reaction [RuCl2(CO)3]2(g) + 10 SiH3Cl(g) → Ru2Si3(s) + 7 SiCl2(g) + 6 CO(g) + 15 H2(g)
functional: CCSD(T) with measured sublimation enthalpies and rev-vdW-DF2's formation energy of the solid
ΔHr at 298 K: 7.62 eV

an adatom of S on free-standing monolayer PdS2 (pentagonal)
functional: HSE06
stable charge state at midgap Fermi level: 0.00 e
unique stable charge state: 0.00 e